Calculated properties

formula & symmetry & system & functional & refractive index n at 589 nm (below the direct band gap) & optical birefringence at λ = 589 nm (provided ħω is below the direct bandgap) \\
\hline
La2W3O12 & P-421m & gap: HSE06, wavelength: 589, thickness: 500 & r²SCAN with independent particles and HSE06's gap, at 589 nm & 1.82 & 0.024 \\
Pb4Zr3TiO12 & No. 6 & gap: HSE06, wavelength: 589, thickness: 500 & r²SCAN with independent particles and HSE06's gap, at 589 nm & 2.40 & 0.055 \\